First-principles data

Compound  Space group  System  Method  Net p spin on the atom (in its PAW sphere) [electrons]
ZrSiO4  I4_1/amd  yttrium–phosphorus complex (YZr–PSi), charge +1, spin 1/2, about Cs symmetry, nucleus: O with 1 Si at 1.69 Å, 1 Zr at 2.28 Å and 1 Y at 2.50 Å, with the most spin  HSE06 hybrid DFT  0.596
B1 MgO  -  sodium–nitrogen complex (NaMg–NO), charge 0, spin 1, about C2v symmetry, nucleus: O with 6 Mg at 2.09 to 2.15 Å, 2.92 Å from the atom with the most spin, mean of 2 alike  HSE06 hybrid DFT  0.046